Computed values

[DFT-PBEsol] HfN in Fm-3m, No. 225, random substitution of nitrogen by fluorine, defect-to-lattice-site ratio 2.9:100, corresponding to 6% of the nitrogen positions: typical spacing from one fluorine atom to the closest other fluorine atom = 5.22 Å, typical shortest F–N distance for each F atom = 3.00 Å, typical shortest F–Hf distance for each F atom = 2.31 Å, typical spacing from one nitrogen atom to the closest other nitrogen atom = 3.15 Å, typical shortest N–Hf distance for each N atom = 2.23 Å, typical spacing from one hafnium atom to the closest other hafnium atom = 3.07 Å